First-principles data

Calculations on the As-for-Si substitution at the NiSi2(111)/3C-SiC(111) coincidence-lattice interface with Si/Si terminations (substituting for Si 1.0 Å from the interface plane, one solute atom per 1.13 nm², matched at 9:13 surface cells, rotated by 13.9°, SiC strained by 2.9% and 2.9%) with DFT (r2SCAN) (remark: not checked against measurements; an idealized interface, with no sites tried inside the SiC) yield a segregation energy relative to a substitutional site in bulk NiSi2 (negative = favorable segregation) of -0.42 eV.
Calculations on the gas-phase conversion of VCl4 to V(SiHCl2)Cl3 via silylation by SiH2Cl2 with release of HCl with transition-state theory with Eckart tunneling on ωB97M-V//ωB97X-D3(BJ) (remark: not checked against measurements; spin-contaminated) yield a base-10 logarithm of the limiting high-pressure rate constant k∞ in cm³ molecule⁻¹ s⁻¹ at 100 °C of -36.3, a base-10 logarithm of the limiting high-pressure rate constant k∞ in cm³ molecule⁻¹ s⁻¹ at 200 °C of -31.6, a base-10 logarithm of the limiting high-pressure rate constant k∞ in cm³ molecule⁻¹ s⁻¹ at 300 °C of -28.5 and a base-10 logarithm of the limiting high-pressure rate constant k∞ in cm³ molecule⁻¹ s⁻¹ at 400 °C of -26.3.